DFT results

r²SCAN-D4/SMD//B3LYP-D4 run on conversion of [SiH2(OH)(BH3)]⁻ and HF to [BH4]⁻ and SiH2F(OH) in water, 1 M in pure H2O, no dissociation, no explicit solvent waters (remark: ωB97M-V favors borates' fluorination far too much, to judge by measurements; the continuum hydrates HF too weakly; continuum solvation is poor at so high a charge) finished: free energy of reaction ΔGr (T = 25 °C) = -135.1 kJ/mol